{"compound": "B-Nb2O5", "system": "substitutional Na impurity at the Nb site", "method": "r2SCAN", "r_min(Na–O), charge state q = 0 [Å]": 2.16, "displacement of Na from the lattice site in charge state 0 [Å]": 0.23, "r_min(Na–O), charge state q = -4 [Å]": 2.14, "displacement of Na from the lattice site in charge state -4 [Å]": 0.11}